- clean (-111) face of ZrO2 in the monoclinic phase, surface Zr atom (bonded to 6 O, and to I of the adsorbate; 1.2 Å below the adsorbate-free surface's top heavy atom; one of 2 alike) beside intact adsorbed SiH2I2, adsorption density 0.75 nm⁻²: r2SCAN ΔSCF on r2SCAN+rVV10 geometries (remark: its lab check passed, but had no case like this; partly dissociated, with a bond stretched by over 18%; at best metastable, as a reacted form is lower; less sure for a transition metal in a compound) Zr 3d5/2 relative binding energy (substrate line set to zero) 0.09 eV, initial-state component of the Zr 3d5/2 binding energy shift with respect to the substrate line 0.06 eV, final-state component of the Zr 3d5/2 CLS (referenced to the substrate line) 0.03 eV